1. Cu3TaSe4 (110)/WS2 (0001) junction: r2SCAN+rVV10 work of interfacial separation 0.35 J m-2, closest atomic contact across the interface 2.22 Å, interfacial dipole shift 0.40 eV
2. Ir3Ge7 (110)/CoSi (110) junction: r2SCAN+rVV10 work of interfacial separation 2.52 J m-2, closest atomic contact across the interface 2.27 Å, work function difference (film minus the substrate) -0.31 eV
3. LaGaO3 (001)/Si (110) junction: r2SCAN+rVV10 work of interfacial separation 1.92 J m-2, closest atomic contact across the interface 1.75 Å, interfacial dipole shift -2.11 eV
4. P6422 TaSi2(0001) on I4/m Ti5Se4(110): r2SCAN+rVV10 work of interfacial separation 1.93 J m-2, closest atomic contact across the interface 2.46 Å, work function difference (film minus the substrate) 0.74 eV
5. BeO (10-10)/RbSmS2 (10-14) junction: r2SCAN+rVV10 work of interfacial separation 1.01 J m-2, closest atomic contact across the interface 2.28 Å, interfacial dipole shift 0.90 eV
6. KN3 (001)/InGaAs2 (100) [zincblende (110)] junction: r2SCAN+rVV10 work of interfacial separation 0.52 J m-2, closest atomic contact across the interface 2.08 Å, interfacial dipole shift -0.75 eV
7. CaAg (001)/PrOI (001) junction: r2SCAN+rVV10 (remark: this method failed a lab check: work of separation) work of interfacial separation 0.30 J m-2
8. SiGe (110)/NdS2 (100) junction: r2SCAN+rVV10 work of interfacial separation 1.01 J m-2, closest atomic contact across the interface 2.28 Å, interfacial dipole shift 0.04 eV